We ran r2SCAN on HSE06 geometries on interstitial Co in monoclinic HfO2 (P21/c) (charge +2, spin 1/2, about Ci symmetry, nucleus: Hf with 7 O at 2.02 to 2.27 Å, 4.69 Å from the atom with the most spin, mean of 2 alike) (remark: hardly checked against measurements for such a metal; the isotropic part lacks core polarization) and found that its Hf-177 isotropic HFCC is 3.12 MHz and its ¹⁷⁷Hf dipolar HFC A_dip (A∥ = A_iso + 2A_dip) is 0.52 MHz.